crystal & space group & method & remark & energy of mixing ΔE_mix (reference states: CdS and CdSe, both in space group P63mc) [meV atom⁻¹] \\
\hline
Cd₆Se₅S & P31m, no. 157 & B3LYP & doubtful: it includes the strain energy of another functional's geometry & 2.260 \\